DFT results

## unsupported 6-cation-layer (111) slab cleaved from ferroelectric o-HfO₂ (Pca21), polar axis c, 1 OH⁻ on the positive face and 1 H⁺ on the negative face, with 2 Al for Hf and 1 O vacancy per 45 Å² cell, dopants in the outermost cation layer at the negative face
r2SCAN+rVV10 results
remark: not checked against measurements; includes a lasting rearrangement of the host
mean change on doping in the bond vectors of cation layer 1, counted from the polarization's positive face: 0.00 Å
mean change on doping in the bond vectors of cation layer 2, counted from the polarization's positive face: 0.00 Å
mean change on doping in the bond vectors of cation layer 3, counted from the polarization's positive face: 0.01 Å
mean change on doping in the bond vectors of cation layer 4, counted from the polarization's positive face: 0.03 Å
mean change on doping in the bond vectors of cation layer 5, counted from the polarization's positive face: 0.12 Å
mean change on doping in the bond vectors of cation layer 6, counted from the polarization's positive face: 0.69 Å